First-principles data

Formula; Space group; System; Functional; Calculated band gap [eV]; experiment
ordered HfS0.5SeTe0.5; P3m1, no. 156; (0001)-plane biaxial strain: +1.2%; PBE+D3(BJ); 0.00; -
TiTaAl2; C2/m; +1.5% uniaxial strain along [010]; LDA; 0.00; -
ordered Hf0.5Ti0.5Si; Pmc2_1, no. 26; [100] axis strained uniaxially by -2.4%; LDA (VWN); 0.00; -
Cu2GeO2; C2/c, no. 15; -; PBEsol; 0.96; -
Sn4MoS10; P-3m1, no. 164; at 2 GPa; vdW-DF-cx; 0.00; -
Zn3K2Te4; P-43m, no. 215; at 1 GPa; HSE06@PBE; 1.50; -
beta-lithium phosphate; -; (100)-plane biaxial strain: -0.75%; PBE; 5.97; unstrained Li3PO4 (γ, Pnma): band gap 8.0 eV (single crystal)
ordered In0.5Ga0.5AlO3; R3, no. 146; (10-10)-plane biaxial strain: -2.4%; LDA; 3.45; -
La2ScInO6; P4/mmm; -; rSCAN; 2.31; -
W2Ta5C7; R-3m, no. 166; [1-100] axis strained uniaxially by -1%; PBE; 0.00; -
AlGa2PSb2; Imm2, no. 44; -; HSE06@PBE; 0.72; -
Rb2PbO3; Cmcm; +0.8% uniaxial strain along [100]; HSE06@PBE; 2.77; -